Computed values

r²SCAN-D4//rev-vdW-DF2 run on solid Os(C9H12)(acac)2 (C9H12 has SMILES C1=CC2CC=CC(C1)C2), molecular crystal, space group P-1, Z = 2 in the primitive cell, hypothetical structure based on the Ru analogue (remark: the same calculation in rev-vdW-DF2 missed its lab check on differences between like compounds) finished: static sublimation energy (no vibrations) = 124.2 kJ/mol, sublimation enthalpy at 298 K = 119.1 kJ/mol, D4 dispersion part of the static sublimation energy = 85.2 kJ/mol